DFT results

PET-OMat-S+D3(BJ) (machine-learned potential) gives triclinic C<sub>22</sub>H<sub>12</sub>N<sub>2</sub>O<sub>2</sub>S [P-1] (pressurized to 4 GPa) (remark: without LO-TO splitting) a highest optical phonon frequency at Γ of 3220 1/cm. SevenNet-0 (machine-learned potential) predicts that monoclinic Ca<sub>5</sub>Pt<sub>4</sub> [C2/m] (remark: without LO-TO splitting) has a highest optical phonon frequency at Γ of 237 1/cm. PET-OMAD-S (machine-learned potential) gives tetragonal Au<sub>2</sub>In<sub>4</sub>Pb [I4mm] (remark: without LO-TO splitting) a highest optical phonon frequency at Γ of 112 1/cm. GGA-PBEsol predicts that tetragonal ordered In<sub>0.5</sub>Al<sub>0.5</sub>Ni [P4/mmm] (remark: without LO-TO splitting) has a highest optical phonon frequency at Γ of 313 1/cm. r²SCAN+D3(BJ) predicts that rhombohedral COTe [R3m] (-1% [11-20] uniaxial strain) (remark: doubtful: the differences between the cells may be largely numerical noise or rounding; without LO-TO splitting) has a highest optical phonon frequency at Γ of 1974 1/cm. PET-OMat-S (machine-learned potential) predicts that SrY4S5 [R-3m] (remark: without LO-TO splitting) has a highest optical phonon frequency at Γ of 290 1/cm. Stillinger-Weber (force field) predicts that trigonal Cd<sub>3</sub>Hg<sub>5</sub>S<sub>4</sub>Se<sub>4</sub> [P3m1] (remark: without LO-TO splitting) has a highest optical phonon frequency at Γ of 356 1/cm. MACE-MPA-0 (machine-learned potential) predicts that orthorhombic CsAlTe<sub>2</sub> [Immm] (remark: without LO-TO splitting) has a highest optical phonon frequency at Γ of 319 1/cm. GGA-PBEsol predicts that cubic Ti<sub>7</sub>Co [Im-3m] (remark: without LO-TO splitting) has a highest optical phonon frequency at Γ of 255 1/cm. SevenNet-l3i5 (machine-learned potential) predicts that tetragonal Sr<sub>2</sub>Ru<sub>4</sub>CuSb<sub>3</sub> [P-4m2] (remark: without LO-TO splitting) has a highest optical phonon frequency at Γ of 221 1/cm. PET-OMAD-S (machine-learned potential) gives rhombohedral In<sub>2</sub>ScBN<sub>4</sub> [R3m] (remark: without LO-TO splitting) a highest optical phonon frequency at Γ of 1167 1/cm. r²SCAN+D3(BJ) predicts that triclinic C<sub>7</sub>H<sub>10</sub>O<sub>5</sub> [P1] (pressurized to 2 GPa) (remark: without LO-TO splitting) has a highest optical phonon frequency at Γ of 3213 1/cm. PET-OMat-S (machine-learned potential) gives tetragonal NaBaCdBi [P4/nmm] (remark: without LO-TO splitting) a highest optical phonon frequency at Γ of 122 1/cm. GGA-PBEsol gives BeMg3TeS3 [Amm2] (remark: without LO-TO splitting) a highest optical phonon frequency at Γ of 498 1/cm. HSE predicts that monoclinic SrLi<sub>2</sub>Y<sub>3</sub>S<sub>6</sub> [C2/m] (remark: without LO-TO splitting) has a highest optical phonon frequency at Γ of 308 1/cm. EAM (force field) predicts that tetragonal MoAu<sub>3</sub> [I4/mmm] (remark: doubtful: it relaxed to a cell whose proportions differ from the given one's by over 8%; without LO-TO splitting) has a highest optical phonon frequency at Γ of 144 1/cm.